compound  space group  functional  mean atomic volume [Å3/atom]
Pb4ZnSe3Te2  R-3m  PBE0  29.0